{"formula": "Ga on As's site near the interface of Al2O3 on cation-terminated In0.5Ga0.5As(001)", "case": "2.6 Å into the In0.5Ga0.5As from interface 1, the upper cation-terminated (001) face of In0.5Ga0.5As against Al2O3, at a site bonded to 2 Ga + 2 In", "xc": "HSE06", "remark": "one site in one model; one charge is only metastable; includes a wider rearrangement of the stack; not converged with the cell's size; this method missed its lab check", "transition level above valence band of In0.5Ga0.5As (0/-1) [eV]": 1.23, "transition level below conduction band of In0.5Ga0.5As (0/-1) [eV]": -0.71, "transition level above valence band of amorphous Al2O3 (0/-1) [eV]": 3.61, "transition level below conduction band of amorphous Al2O3 (0/-1) [eV]": 1.83, "transition level above valence band of In0.5Ga0.5As (0/-2) [eV]": 1.09, "transition level below conduction band of In0.5Ga0.5As (0/-2) [eV]": -0.57}